Simulation summary

N1 Ta2 in P-3m1, trigonal, freestanding 0.98 nm thick membrane with (0001) surface orientation, made, 6 atomic layers, both faces Ta-terminated and cut 1.26 Å above the next N layer; r²SCAN (remark: not checked against measurements); energy ΔE above the bulk crystalline phase (T = 0 K): 0.528 eV/atom; excess energy normalized by the nominal surface area at 0 K: 3.10 J m⁻²